Computed values

* O-Al2 dangling bond near the amorphous-Al₂O₃/monolayer-MoS₂ heterointerface, 2.1 Å into the amorphous Al2O3 from interface 2, total charge 0, reaction: O-H → bare O + H on a nearby anion: r²SCAN+rVV10 + harmonic transition-state theory (remark: one path at one site in one model; only H's modes are counted; no tunnelling; not checked against measurements) forward-rate isotope ratio, H over D, at T = 125 °C 3.7, forward-rate isotope ratio, H over D, at T = 400 °C 2.4, reverse H/D kinetic isotope effect at 125 °C 3.8, reverse H/D kinetic isotope effect at 400 °C 2.4
* an As dangling bond (backed by two Ga and one As) near the interface of Al2O3 on As-terminated GaAs(001), 1.6 Å into the GaAs from interface 2, the lower As-terminated (001) face of GaAs against Al2O3, total charge 0, reaction: As-H → H in one of that atom's back bonds: r²SCAN + harmonic transition-state theory (remark: one path at one site in one model; the bonds that change differ from those named; the reactants have a lower arrangement; only H's modes are counted; no tunnelling; not checked against measurements) forward-rate isotope ratio, H over D, at T = 125 °C 2.2, forward-rate isotope ratio, H over D, at T = 400 °C 1.7
* an In dangling bond (backed by two P and one O) near the interface of Al2O3 on In-terminated InP(001), 0.4 Å into the InP from interface 2, the lower cation-terminated (001) face of InP against Al2O3, total charge +1, reaction: In-H + H on an anion → bare In + H2: r²SCAN + harmonic transition-state theory (remark: one path at one site in one model; only H's modes are counted; no tunnelling; not checked against measurements) forward-rate isotope ratio, H over D, at T = 125 °C 1.9, forward-rate isotope ratio, H over D, at T = 400 °C 1.6, reverse H/D kinetic isotope effect at 125 °C 1.8, reverse H/D kinetic isotope effect at 400 °C 1.8
* an O vacancy near the interface of amorphous SiO2 on β-Ga2O3(-201), 1.0 Å into the β-Ga2O3 from interface 1, total charge +2, reaction: H in the O vacancy + H on a nearby anion → the vacancy + H2: r²SCAN + harmonic transition-state theory (remark: one path at one site in one model; only H's modes are counted; no tunnelling; not checked against measurements) forward-rate isotope ratio, H over D, at T = 125 °C 4.4, forward-rate isotope ratio, H over D, at T = 400 °C 2.6, reverse H/D kinetic isotope effect at 125 °C 1.9, reverse H/D kinetic isotope effect at 400 °C 1.9